Simulation summary

| formula | space group | functional | remark | formation energy [eV per atom] |
|---|---|---|---|---|
| CuAu-type NbIr | - | DFT (r2SCAN) | doubtful: it includes the strain energy of another functional's geometry | -0.55 |
| Ta$_2$VWC$_2$ | P3m1, No. 156 | MACE-MPA-0 (machine-learned potential) | - | -0.46 |
| Heusler LuNi2Sn | Fm-3m | DFT (PBEsol) | - | -0.54 |
| GaAlN2 | R-3m | DFT-LDA | - | -0.98 |